Computed values

Ir5GaAl4 (P4/mmm, No. 123) / HSE / average DOS within approximately ±0.2 eV of the Fermi level: 0.170 states/eV per atom
PbHg2Te3 (P-3m1, No. 164) / BLYP / average DOS within approximately ±0.2 eV of the Fermi level: 0.350 states/eV per atom